DFT results

LDA predicts that β-Co(111) (film 6.0 angstroms in thickness) has a near-Fermi-level density of states (DOS, window half-width ≈ 0.2 eV) of 1.311 states/eV per atom, a spin polarisation of the electronic states near the Fermi level of -75.38 %, a maximum local spin moment of 1.688 μB, a magnetocrystalline anisotropy energy (MAE, easy axis positive) of 0.160 meV atom⁻¹, a MAE per unit area of the film (positive for easy axis) of 1.516 mJ/m² and a m$_L$ (most magnetic element) of 0.057 μB. vdW-DF2 predicts that a selenium-for-tellurium substitution (site 3 of 3) in ordered MoVS$_{2.5}$Te$_{1.5}$ [Cm] (substitution level 1/6) (remark: doubtful: it includes the strain energy of another functional's geometry) has a substitution energy of -0.98 eV. r2SCAN+rVV10 predicts that NbAlO$_4$ [C2/c] has an E$_{form}$ of -3.09 eV/atom. HSE gives Pd$_5$Pt$_2$Fe$_2$(100) [C2/m] (film 8.2 angstroms in thickness) (remark: doubtful: it includes the strain energy of another functional's geometry) a γ$_{surf}$ of 1.72 J/m^2. r²SCAN gives Ge$_{11}$Si [C2] a cell parameter a of 12.64 Å, a b lattice parameter of 5.648 Å and a unit-cell edge length c of 7.985 Å. GGA-PBEsol gives CuYO$_3$(100) [Pnma] (film 12.4 angstroms in thickness) an EA of 5.68 eV. GGA-PBEsol predicts that CdPrCsTe$_3$ [Cmcm] has an E$_{form}$ of -1.06 eV/atom. HSE gives Mg3Cd3SSe5 [Cm] a calculated band gap of 2.70 eV. r2SCAN+D3(BJ) gives a neutral magnesium-site vacancy in Zn$_9$ScMg$_2$ [C2/m] (36-atom cell, chemical potentials of the pure elements) a formation enthalpy of 1.55 eV. DD-RSH-CAM predicts that a neutral molybdenum-on-mercury antisite in MoHgO$_4$ [C2/c] (24 atoms/cell) has a calculated energy separation between the highest filled and lowest empty states of 0.000 eV, a cell spin magnetic moment of 2 μB and a maximum local spin moment of 2.502 μB. SevenNet-l3i5 (machine-learned potential) predicts that SnGaPdSc$_3$ [I4/mmm] has a bulk modulus B of 78 GPa. optB88-vdW predicts that Al$_3$NiRh$_2$Zr$_2$Hf [Cm] has a near-Fermi-level density of states (DOS, window half-width ≈ 0.4 eV) of 0.541 states/eV per atom. PET-MAD-S 1.6 (machine-learned potential) predicts that Mo$_3$VNb(001) [Cmcm] (film 8.8 angstroms in thickness) has a γ$_{surf}$ of 2.70 J/m^2. GGA-PBEsol gives ordered Ga$_{0.8}$Al$_{0.2}$Sb(100) [I$\bar{4}$] (film 14.5 angstroms in thickness) a mean distance to the closest neighbouring atom of 2.666 Å, a z$_{max}$ − z$_{min}$ of the slab's atomic positions of 13.38 Å and a smallest interatomic separation of 2.628 Å. r²SCAN predicts that a magnesium-for-gallium substitution in ordered In$_{0.5}$Ga$_{0.5}$AlO$_3$ [R3m] (substitution level 1/4) has a calculated largest E$_g$ near the Fermi energy of 2.999 eV and a calculated energy separation between the highest filled and lowest empty states of 0.000 eV. LDA predicts that an atomically thin sheet of Mn$_2$GeI$_6$ [P$\bar{3}$1m] (1L nanosheet) (remark: not the ground state) has an EA of 3.87 eV.